Computed values

With ωB97M-V//ωB97X-D3(BJ), we obtain for gaseous AlH3(SMe2) (name: (dimethyl sulfide)trihydridoaluminium) a S 3p share of the extra electron's orbital in the fragmented anion of 81 %, a H 1s share of the extra electron's orbital in the fragmented anion of 18 % and a root-mean-square radius of the extra electron's orbital in the fragmented anion of 1.8 Å.
Calculations on gaseous SiH3(SMe) (name: (methanethiolato)silane) with ωB97M-V//ωB97X-D3(BJ) (remark: the ion is at best metastable) yield a S 3p share of the extra electron's orbital in the fragmented anion of 88 %, a H 1s share of the extra electron's orbital in the fragmented anion of 10 % and a root-mean-square radius of the extra electron's orbital in the fragmented anion of 1.6 Å.
With ωB97M-V//ωB97X-D3(BJ), we obtain for gaseous nPrSH (name: 1-propanethiol) (remark: the ion is at best metastable) a S 3p share of the extra electron's orbital in the fragmented anion of 94 % and a root-mean-square radius of the extra electron's orbital in the fragmented anion of 1.6 Å.